Simulation summary

regular La-O bond near the a-La2O3/a-HfO2 interface, 0.9 Å into the amorphous HfO2 from interface 1, total charge 0, reaction: La-O + H2 → La-H + H-O
functional: HISS
remark: one path at one site in one model; the H2 is bound to the site; not checked against measurements
IS energy referenced to the separated reactants, neutral site and gas-phase H2: 1.26 eV
energy of the transition state with respect to the neutral site plus free H2: 1.73 eV
final-state energy on the reaction path, measured from the unreacted neutral site and isolated H2: 1.31 eV

O vacancy close to the GaN(0001)/Al2SiO5 interface, 5.0 Å into the amorphous Al2SiO5 from interface 1, the Ga face, (0001), of GaN against Al2SiO5, total charge 0, reaction: the O vacancy + H2 → 2 H on its cations
functional: RPBE
remark: one path at one site in one model; may include a change elsewhere in the stack; not checked against measurements
IS energy referenced to the separated reactants, neutral site and gas-phase H2: 0.41 eV
energy of the transition state with respect to the neutral site plus free H2: 2.11 eV
final-state energy on the reaction path, measured from the unreacted neutral site and isolated H2: -0.08 eV

an O vacancy near the interface of SiO2 on the polar faces of GaN, 1.1 Å into the amorphous SiO2 from interface 2, the N face, (000-1), of GaN against SiO2, total charge 0, reaction: Si-Si + H2 → Si-H + H-Si
functional: r2SCAN
remark: one path at one site in one model; not checked against measurements
IS energy referenced to the separated reactants, neutral site and gas-phase H2: -0.02 eV
energy of the transition state with respect to the neutral site plus free H2: 2.44 eV
final-state energy on the reaction path, measured from the unreacted neutral site and isolated H2: 0.64 eV

regular Si-O bond near the boundary between an amorphous HfO2 layer and its amorphous SiO2 underlayer (model 2), 0.7 Å into the amorphous SiO2 from interface 1, total charge 0, reaction: Si-O + H2 → Si-H + H-O
functional: r²SCAN+rVV10
remark: one path at one site in one model; an end point may not be fully relaxed; may include a change elsewhere in the stack; not checked against measurements
IS energy referenced to the separated reactants, neutral site and gas-phase H2: -0.15 eV
energy of the transition state with respect to the neutral site plus free H2: 2.52 eV
final-state energy on the reaction path, measured from the unreacted neutral site and isolated H2: 1.89 eV